Computed values

1. exchange reaction Ta(CH3)3I2(g) + Al(CH3)3(g) → Ta(CH3)4I(g) + Al(CH3)2I(g): ωB97M-V//ωB97X-D3(BJ) Eckart tunnelling correction κ for the highest-energy TS at 100 °C 1, Eckart tunnelling correction κ for the highest-energy TS at 200 °C 1, Eckart tunnelling correction κ for the highest-energy TS at 300 °C 1, Eckart tunnelling correction κ for the highest-energy TS at 400 °C 1
2. beta-silicon nitride in P63/m, H–Si complex (H_i–Si_N), on the N site with 3 Si neighbours at a mean 1.74 Å, net spin 0 μB at charge +2 and 1 μB at charge +1, in a metastable form at charge +2: DD-r2SCAN + one-dimensional multiphonon theory with HSE06 coupling (remark: one charge is never the lowest (negative U); the pair isn't bound at some charges; such values missed their lab check badly, and real capture can be far faster) σ_p (direct multiphonon, 300 K, q = +1) 6.1e-19 cm²
3. amorphous gallium zinc oxide with an atomic Ga:Zn ratio of 1:5, O atom (bonded to 4 Zn; 2.71 Å from the defect) at an O vacancy (charge 0; the missing O was bonded to 1 Ga and 3 Zn; nearest metals Ga at 1.6 Å, Zn at 1.7 Å, Zn at 2.6 Å, Zn at 2.8 Å and Ga at 3.2 Å): LAK on r2SCAN geometries (remark: such values missed their lab check; a learned potential made the glass; the sign means little, as η is near 1) electric quadrupole coupling constant C_Q of the O-17 nucleus 2.85 MHz
4. C on N's site with added H near the interface of Al2O3 on GaN(0001), 4.1 Å into the GaN from interface 1, the Ga face, (0001), of GaN against Al2O3: DFT-r2SCAN (remark: one site in one model; not checked against measurements) energy released on binding a free H atom, with the defect in charge state +1 both before and after 2.66 eV, energy released on binding a free H atom, with the defect in charge state 0 both before and after 3.21 eV, E_b vs. free H atom (E_F = E_V of GaN, positive when bound) 3.21 eV, H removal energy referenced to the free atom at E_F = (E_c + E_v)/2 of GaN (positive if bound) 2.40 eV, energy gain on capture of a neutral H atom from vacuum (Fermi level at the GaN conduction-band minimum, positive if exothermic) 1.22 eV
5. α-aluminum oxide, Mg–C complex (Mg_Al–C_O), in its lowest form at each charge: DFT-HSE06 (remark: not checked against measurements) relaxation volume of the defect with charge -1, electron chemical potential at the VBM 10.1 Å3, relaxation volume for q = -1, E_F at the CBM 1.9 Å3
6. uncovered (0001) face of cobalt, surface Co atom (bonded to 9 Co, and to C and Ga of the adsorbate; 0.2 Å above the adsorbate-free surface's top heavy atom) beside intact adsorbed GaMe3, coverage 1.19 per nm²: RPBE ΔSCF on r2SCAN+rVV10 geometries (remark: its lab check passed, but had no case like this; at best metastable, as a reacted form is lower; about the mean of a spin-split line) XPS chemical shift of Co 2p3/2 from the substrate component -0.17 eV
7. aminated monoclinic HfO2(001), with 3.8 bridging NH2 and 3.8 bridging OH per nm², surface N atom (bonded to 2 H and Hf, and to O of the adsorbate; donating an H bond to O; 0.8 Å above the adsorbate-free surface's top heavy atom) beside intact adsorbed O3, coverage 0.95 per nm²: PBEsol ΔSCF on r2SCAN+rVV10 geometries (remark: its lab check passed, but had no case like this; the surface is metastable, as it has a lower form; at best metastable, as a reacted form is lower; a bond of the surface opens) E_B(N 1s) (adsorbate-free surface E_vac = 0, calibrated to one experimental line) 405.30 eV
8. clean AlN(10-10), C atom (bonded to 2 H and 2 C; one of 2 alike) of intact adsorbed Ru(EtCp)2, coverage 0.59 per nm²: r2SCAN ΔSCF on r2SCAN+rVV10 geometries (remark: its lab check passed, but had no case like this; partly dissociated, with a bond stretched by over 18%) E_B(C 1s) (adsorbate-free surface E_vac = 0, calibrated to one experimental line) 290.28 eV